Computed values

Ti₃O₅ (C2/m) by r²SCAN -> shortest distance from O to its first shell of neighbours 1.876 Å, longest distance from O to its first shell of neighbours 2.177 Å
CaPbZr₂O₆ (Pmm2) by r²SCAN -> calculated band gap 3.76 eV
Ta₂NbC₃ (P3̄m1) by r2SCAN+D3(BJ) -> formation energy -0.74 eV/atom
CdCl₂, 2D sheet by WC -> ionization energy 8.04 eV
Pb₂ZrSnO₆ (I4mm), +1% (001) biaxial strain, out-of-plane dimension fixed by HSE03 -> calculated band gap 3.43 eV
CdZnSSe (P3m1), +2.4% uniaxial strain along [0001] by LDA -> hole mass (harmonic mean over directions) 0.177 m_e, energy relative to the unstrained cell 3.912 meV/atom, uniaxial stress, positive in tension 2.362 GPa
Na₄IrO₄ (I4/m), at 10 gigapascals by GGA-PBE -> volume 11.8 Å³/atom
CdF₂, 2D sheet by RPBE -> electron affinity 4.64 eV
In₂GaAlO₆ (P6̄m2), (0001) biaxial strain, ε = -0.75% by r²SCAN (remark: doubtful) -> hole mass (harmonic mean over directions) 2.005 m_e
PbSnO2 (P4/nmm), +1.6% biaxial strain in the (001) plane by PBE+D3(BJ) -> volume 19.3 Å³/atom
NaBiS₂ (R3̄m), (0001) biaxial strain, ε = +1.6% by r2SCAN+D3(BJ) -> energy relative to the unstrained cell 3.573 meV/atom, mean in-plane stress, positive in tension 1.592 GPa
ScB₂N₃ (C2/m) by rev-vdW-DF2 -> volume 10.8 Å³/atom